First-principles data

At the r2SCAN+rVV10 level, the tetragonal BaSe3 (001)/tetragonal Cu2ZnGeS4 (001) interface shows an interfacial work of separation of 0.411 J m-2, a minimum interfacial distance of 2.34 Å and an interface dipole (ID) of -0.0143 eV.

At the r2SCAN+rVV10 level, F-43m ScNiSb(110) on Fm-3m MgO(100) shows an interfacial work of separation of 0.772 J m-2, a minimum interfacial distance of 2.27 Å and an interface dipole (ID) of 1.87 eV.